DFT results

crystal	symmetry	case	theory	result
Ca₂Rh₃P	R-3m	neutral V_{Ca}, 24-atom cell, from the pure elements	SevenNet-0 (machine-learned potential)	defect formation energy 1.76 eV
Mg₄AlTaO₈	F-43m	-	r2SCAN	cell length a 8.362 Å
TiNb₂Ge₆	C222	-	r2SCAN	cell length a 4.947 Å; lattice parameter b 8.593 Å; c 6.782 Å
(010) BaAs₃ surface	P2₁/c	11.7 Å film	r2SCAN	electron work function 3.96 eV